Simulation summary

Mo(CH2CHCHCH2)3(ads) on O-precovered Mo(110) with an O areal density of 11.4 × 10^14 cm⁻², 1.75 nm² cell
functional: r2SCAN+rVV10//rev-vdW-DF2
remark: the same calculation in rev-vdW-DF2 missed its lab check on clean surfaces; the layer has a lower arrangement that the search missed
adsorption energy (negative if bound): -2.47 eV

one Ta atom on free-standing pristine monolayer MoS2 in the 1H phase, under 4% biaxial tension, where it lands, in a periodic sheet of 81 atoms
functional: HSE06+rVV10 on r2SCAN+rVV10 geometries
highest filled level relative to the vacuum (on the atom's side): -5.32 eV
lowest empty level relative to the vacuum (on the atom's side): -4.75 eV